Computed values

Compound; Space group; Functional; Result
monoclinic Cs2Li2NiF6; C2/m, #12; r2SCAN+U; "electron density of states mass 6.3 m_e; effective density of conduction states at 300 K 4e+20 per cm³; distance to the next conduction band of its spin 0.59 eV; distance to the conduction bottom of the other spin 1.94 eV; hole mass 27 m_e; hole density of states mass 15 m_e"
tetragonal lutetium phosphate; I41/a, #88; r²SCAN; "electron density of states mass 5.1 m_e; effective density of conduction states at 300 K 2.9e+20 per cm³; distance to the next conduction band 0.21 eV; hole mass 6.4 m_e; hole density of states mass 17 m_e; effective density of valence states at 300 K 1.7e+21 per cm³"
orthorhombic AuScSnS3; Cmcm, #63; r²SCAN; "electron density of states mass 1.8 m_e; effective density of conduction states at 300 K 6e+19 per cm³; distance to the next conduction band 0.00 eV; hole mass 0.42 m_e; hole density of states mass 0.75 m_e; effective density of valence states at 300 K 1.6e+19 per cm³"
rhombohedral Pb2GeI6; R-3m, #166; r2SCAN+rVV10; "electron density of states mass 0.65 m_e; effective density of conduction states at 300 K 1.3e+19 per cm³; distance to the next conduction band 0.60 eV; hole mass 1.9 m_e; hole density of states mass 1.7 m_e; effective density of valence states at 300 K 5.5e+19 per cm³"
orthorhombic PtI2Cl2; Cmmm, #65; r2SCAN+rVV10; "electron density of states mass 1.1 m_e; effective density of conduction states at 300 K 2.9e+19 per cm³; distance to the next conduction band 0.54 eV; hole mass 1.5 m_e; hole density of states mass 1.8 m_e; effective density of valence states at 300 K 6.1e+19 per cm³"
monoclinic CaVMoO6; Cc, #9; r2SCAN+U; "electron density of states mass 9.0 m_e; effective density of conduction states at 300 K 6.8e+20 per cm³; distance to the next conduction band of its spin 0.00 eV; distance to the conduction bottom of the other spin 0.22 eV; hole mass 28 m_e; hole density of states mass 13 m_e"
orthorhombic YCmZr2O7; Imma, #74; r²SCAN; "electron density of states mass 0.69 m_e; effective density of conduction states at 300 K 1.4e+19 per cm³; distance to the next conduction band of its spin 1.23 eV; hole mass 8.3 m_e; hole density of states mass 15 m_e; effective density of valence states at 300 K 1.4e+21 per cm³"
trigonal K2SeF6; P-3m1, #164; r²SCAN; "electron density of states mass 3.2 m_e; effective density of conduction states at 300 K 1.4e+20 per cm³; distance to the next conduction band 0.83 eV; hole mass 5.0 m_e; hole density of states mass 9.6 m_e; effective density of valence states at 300 K 7.4e+20 per cm³"